Calculated properties

When the step along [010] on the Al-terminated (100) surface of NiAl in Pm-3m (1 ML step without reconstruction, from vicinal (301) (w_terrace = 8.6 Å), 2nd most stable step-edge termination at mid-range μ in PBEsol, CN_min = 6 (Al), ΔN_Al = +0.5 per period referenced to bulk and terraces) is calculated with RPBE on rescaled PBEsol geometries (remark: the same calculation in r2SCAN+rVV10 missed its lab check; may include a rearrangement that the flat terrace's cell can't make; the unreconstructed terrace may be unstable against steps), the E_step per period (μ halfway between the pure-element limits) is 500 meV, the step line energy at the midpoint of the chemical potential range bounded by the pure elements is 171.6 meV/Å, the step formation energy per period in the Ni-rich limit (μ_Ni of pure Ni) is 822 meV and the step formation energy per period in the Al-rich limit (μ_Al of pure Al) is 178 meV.